First-principles data

We ran HSE06 on BaCuZn3 (Pm-3m) and found that its compression modulus is 44 GPa. We ran GGA-PBEsol on GaNi5P (P4/mmm, tetragonal) (at the lattice parameters of Pd5GaP) and found that its compression modulus is 38 GPa. We ran r²SCAN on ordered Sr0.25Ca0.75Ni (P3m1, trigonal) and found that its compression modulus is 32 GPa. When CuFeNiPt (I-4m2, tetragonal) is calculated with MACE-MPA-0 (machine-learned potential), the compression modulus is 197 GPa. We ran PET-OMat-S (machine-learned potential) on AlCo2Ta (P4/mmm, tetragonal) (at the lattice parameters of Ti2TaAl) and found that its compression modulus is 41 GPa. We ran MACE-MPA-0 (machine-learned potential) on AlCrF6 (Fm-3m, cubic) and found that its compression modulus is 111 GPa. We ran PET-OMat-S (machine-learned potential) on Ni2O6Sr (P-31m, trigonal) (at the lattice parameters of SrPt2O6) and found that its compression modulus is 36 GPa. When ordered Hf0.5Ti0.5MoN (Pm, monoclinic) is calculated with MACE-MPA-0 (machine-learned potential), the compression modulus is 230 GPa. We ran GGA-PBEsol on Cu4Pd5 (I4/mmm, tetragonal) and found that its compression modulus is 188 GPa. When BeCaHSb (P3m1, trigonal) is calculated with SevenNet-0 (machine-learned potential), the compression modulus is 49 GPa. When Al4Co5Ta (P4/mmm, tetragonal) is calculated with PET-OMat-S (machine-learned potential), the compression modulus is 183 GPa. When Cu2Ni (Cmcm, orthorhombic) is calculated with GGA-PBEsol, the compression modulus is 189 GPa. We ran MACE-MPA-0 (machine-learned potential) on V4W3 (R-3m, rhombohedral) and found that its compression modulus is 271 GPa. When Cr2V5Zr (I4/mmm, tetragonal) is calculated with SevenNet-l3i5 (machine-learned potential), the compression modulus is 167 GPa. We ran PET-MAD-S 1.6 (machine-learned potential) on BaSrAu2Sn (Cm) and found that its compression modulus is 46 GPa. We ran AM05 on CdI6K2Sn (R3, rhombohedral) and found that its compression modulus is 17 GPa.